Computed values

a-SiO2 slab with 4.1 surface OH per nm², reaction O-H* + InCp → O-In* + CpH (InCp = (cyclopentadienyl)indium), surface cell area 1.45 nm², p = 10 Pa | transition-state theory on rev-vdW-DF2//r2SCAN+rVV10 (remark: not checked against measurements; one patch of a glass that a learned potential made; the slab has a lower form) | Arrhenius activation energy of the gaseous product's desorption step, 250 °C 0.43 eV | log10 of the first-order rate constant for desorption of the gaseous product in s⁻¹ at 250 °C 11.7
fluorinated m-ZrO2(-111) with 18.0 F/nm², reaction ZrCl* + F* + SiCl4(g) → ZrCl2* + SiFCl3(g) at a top Zr atom (originally bonded to already come out onto the surface, 6.4 Å from its site, and has 6 F), rebuilt surface, 1.33 nm² simulation cell | r2SCAN+rVV10 (remark: not checked against measurements; the surface has many rebuilt forms, and lower ones may exist; the surface is metastable, as it has a lower form) | reaction energy for uptake of the ligand -0.30 eV